DFT results

a Si vacancy near the interface of SiO2 on relaxed Si0.25Ge0.75(001), 1.0 Å into the Si0.25Ge0.75 from interface 1, at a site bonded to 1 Ge + 1 O + 2 Si | TASK (remark: one site in one model; includes a wider rearrangement of the stack; not converged with the cell's size; the same calculation in HSE06 missed its lab check) | defect transition level (-1/-2) above EV of Si0.25Ge0.75: 0.60 eV